Calculated properties

Compound & Symmetry & Case & Method & Remark & Result \\
\hline
full-Heusler GaCo$_{2}$Hf & - & - & SOGGA & - & lowest ω$_{opt}$(Γ) (< 0 if imaginary) 195.9 cm^-1 \\
rhombohedral AlKSbH & No. 160 & ε$_{biax}$ = +2% in the (0001) plane & PBEsol & - & energy relative to the unstrained structure 5.061 meV atom⁻¹; average in-plane stress (tensile positive) 1.571 GPa \\
rhombohedral Zn$_{7}$STe$_{6}$ & No. 166 & - & r2SCAN & without LO-TO splitting & ω$_{max}$(Γ) 195 cm^-1 \\
orthorhombic Pt$_{4}$CoFeTa$_{2}$ & No. 65 & - & PET-OMat-S (machine-learned potential) & - & cell volume per atom 14.8 Å^3/atom \\
tetragonal ordered In$_{0.25}$Al$_{0.75}$As & No. 121 & using the InAl$_{3}$P$_{4}$ cell parameters & LDA & - & calculated bandgap energy 1.28 eV \\
rhombohedral HfSH$_{2}$ & No. 166 & - & PET-OMAD-S+D3(BJ) (machine-learned potential) & without LO-TO splitting & ω$_{max}$(Γ) 1437 cm^-1 \\
orthorhombic ordered Mg$_{0.4}$Cd$_{0.4}$Hg$_{0.2}$Se & No. 44 & - & r2SCAN & - & average electron effective mass 0.14 mₑ \\
cubic Pb$_{3}$SnRh$_{2}$ & No. 224 & - & PBEsol & - & bulk modulus K 92 GPa \\